DFT (r2SCAN) run on Ba3Ca2Au4 (C2/m) finished: ratio of absorption cross-section to particle volume for a small sphere suspended in water at wavelengths of 400 to 700 nm = 44 μm²/μm³, ratio of absorption cross-section to particle volume for a small sphere suspended in water at wavelengths of 700 to 1350 nm = 6.4 μm²/μm³
DFT (r2SCAN) run on Ga₃NiZr₃ (C2/m) finished: ratio of absorption cross-section to particle volume for a small sphere suspended in water at wavelengths of 400 to 700 nm = 16 μm²/μm³, ratio of absorption cross-section to particle volume for a small sphere suspended in water at wavelengths of 700 to 1350 nm = 6.6 μm²/μm³
DFT (r2SCAN) run on Sc₃S₄ (C2/m) finished: ratio of absorption cross-section to particle volume for a small sphere suspended in water at wavelengths of 400 to 700 nm = 3.5 μm²/μm³, ratio of absorption cross-section to particle volume for a small sphere suspended in water at wavelengths of 700 to 1350 nm = 12 μm²/μm³
DFT (r2SCAN) run on Sn₅La (Immm) finished: ratio of absorption cross-section to particle volume for a small sphere suspended in water at wavelengths of 400 to 700 nm = 10 μm²/μm³, ratio of absorption cross-section to particle volume for a small sphere suspended in water at wavelengths of 700 to 1350 nm = 2.9 μm²/μm³
DFT (r2SCAN) run on Al₈Zr₃Sc (P3m1) finished: ratio of absorption cross-section to particle volume for a small sphere suspended in water at wavelengths of 400 to 700 nm = 11 μm²/μm³, ratio of absorption cross-section to particle volume for a small sphere suspended in water at wavelengths of 700 to 1350 nm = 4.0 μm²/μm³
DFT (r2SCAN) run on Ir2HfGa (I4/mmm) finished: ratio of absorption cross-section to particle volume for a small sphere suspended in water at wavelengths of 400 to 700 nm = 12 μm²/μm³, ratio of absorption cross-section to particle volume for a small sphere suspended in water at wavelengths of 700 to 1350 nm = 1.9 μm²/μm³
DFT (r2SCAN) run on Zn₂Au₂Zr (Cmcm) finished: ratio of absorption cross-section to particle volume for a small sphere suspended in water at wavelengths of 400 to 700 nm = 15 μm²/μm³, ratio of absorption cross-section to particle volume for a small sphere suspended in water at wavelengths of 700 to 1350 nm = 5.2 μm²/μm³
DFT (r2SCAN) run on GaPtCoTi (F-43m) finished: ratio of absorption cross-section to particle volume for a small sphere suspended in water at wavelengths of 400 to 700 nm = 7.4 μm²/μm³, ratio of absorption cross-section to particle volume for a small sphere suspended in water at wavelengths of 700 to 1350 nm = 2.6 μm²/μm³
DFT (r2SCAN) run on HfTiSi (P-62m) finished: ratio of absorption cross-section to particle volume for a small sphere suspended in water at wavelengths of 400 to 700 nm = 16 μm²/μm³, ratio of absorption cross-section to particle volume for a small sphere suspended in water at wavelengths of 700 to 1350 nm = 3.8 μm²/μm³
DFT (r2SCAN) run on In₃AuPt₂La₃ (P-62m) finished: ratio of absorption cross-section to particle volume for a small sphere suspended in water at wavelengths of 400 to 700 nm = 17 μm²/μm³, ratio of absorption cross-section to particle volume for a small sphere suspended in water at wavelengths of 700 to 1350 nm = 4.3 μm²/μm³
DFT (r2SCAN) run on Ag5S (Cmmm) finished: ratio of absorption cross-section to particle volume for a small sphere suspended in water at wavelengths of 400 to 700 nm = 21 μm²/μm³, ratio of absorption cross-section to particle volume for a small sphere suspended in water at wavelengths of 700 to 1350 nm = 7.9 μm²/μm³
DFT (r2SCAN) run on Al₄GaCu₇ (P-1) finished: ratio of absorption cross-section to particle volume for a small sphere suspended in water at wavelengths of 400 to 700 nm = 11 μm²/μm³, ratio of absorption cross-section to particle volume for a small sphere suspended in water at wavelengths of 700 to 1350 nm = 5.1 μm²/μm³
DFT (r2SCAN) run on SnZn₂Y₂ (P4/mbm) finished: ratio of absorption cross-section to particle volume for a small sphere suspended in water at wavelengths of 400 to 700 nm = 16 μm²/μm³, ratio of absorption cross-section to particle volume for a small sphere suspended in water at wavelengths of 700 to 1350 nm = 5.0 μm²/μm³
DFT (r2SCAN) run on Au₂Sc₂Y (P4/mbm) finished: ratio of absorption cross-section to particle volume for a small sphere suspended in water at wavelengths of 400 to 700 nm = 28 μm²/μm³, ratio of absorption cross-section to particle volume for a small sphere suspended in water at wavelengths of 700 to 1350 nm = 4.5 μm²/μm³
DFT (r2SCAN) run on VCaB₄ (P6/mmm) finished: ratio of absorption cross-section to particle volume for a small sphere suspended in water at wavelengths of 400 to 700 nm = 16 μm²/μm³, ratio of absorption cross-section to particle volume for a small sphere suspended in water at wavelengths of 700 to 1350 nm = 5.2 μm²/μm³
DFT (r2SCAN) run on Al₂AgCu₃ (C2/c) finished: ratio of absorption cross-section to particle volume for a small sphere suspended in water at wavelengths of 400 to 700 nm = 17 μm²/μm³, ratio of absorption cross-section to particle volume for a small sphere suspended in water at wavelengths of 700 to 1350 nm = 3.8 μm²/μm³
DFT (r2SCAN) run on Pd₇As₂Te (I4/mmm) finished: ratio of absorption cross-section to particle volume for a small sphere suspended in water at wavelengths of 400 to 700 nm = 20 μm²/μm³, ratio of absorption cross-section to particle volume for a small sphere suspended in water at wavelengths of 700 to 1350 nm = 5.8 μm²/μm³
r²SCAN+rVV10 run on PdTe2 (C2/m) finished: ratio of absorption cross-section to particle volume for a small sphere suspended in water at wavelengths of 400 to 700 nm = 18 μm²/μm³, ratio of absorption cross-section to particle volume for a small sphere suspended in water at wavelengths of 700 to 1350 nm = 4.5 μm²/μm³
DFT (r2SCAN) run on Ga₂Y₅Si₂ (Cmce) finished: ratio of absorption cross-section to particle volume for a small sphere suspended in water at wavelengths of 400 to 700 nm = 19 μm²/μm³, ratio of absorption cross-section to particle volume for a small sphere suspended in water at wavelengths of 700 to 1350 nm = 7.3 μm²/μm³
DFT (r2SCAN) run on Mo₂NbTa₆ (C2/m) finished: ratio of absorption cross-section to particle volume for a small sphere suspended in water at wavelengths of 400 to 700 nm = 13 μm²/μm³, ratio of absorption cross-section to particle volume for a small sphere suspended in water at wavelengths of 700 to 1350 nm = 4.6 μm²/μm³
DFT (r2SCAN) run on IrRhHf₂Ge₂ (Pmc2₁) finished: ratio of absorption cross-section to particle volume for a small sphere suspended in water at wavelengths of 400 to 700 nm = 12 μm²/μm³, ratio of absorption cross-section to particle volume for a small sphere suspended in water at wavelengths of 700 to 1350 nm = 3.6 μm²/μm³
DFT (r2SCAN) run on Hg₃Y (P6₃/mmc) finished: ratio of absorption cross-section to particle volume for a small sphere suspended in water at wavelengths of 400 to 700 nm = 20 μm²/μm³, ratio of absorption cross-section to particle volume for a small sphere suspended in water at wavelengths of 700 to 1350 nm = 3.4 μm²/μm³
DFT (r2SCAN) run on GaCrTaC (P-3m1) finished: ratio of absorption cross-section to particle volume for a small sphere suspended in water at wavelengths of 400 to 700 nm = 11 μm²/μm³, ratio of absorption cross-section to particle volume for a small sphere suspended in water at wavelengths of 700 to 1350 nm = 4.3 μm²/μm³
r²SCAN+rVV10 run on La4GePSe2 (P2/m) finished: ratio of absorption cross-section to particle volume for a small sphere suspended in water at wavelengths of 400 to 700 nm = 12 μm²/μm³, ratio of absorption cross-section to particle volume for a small sphere suspended in water at wavelengths of 700 to 1350 nm = 7.8 μm²/μm³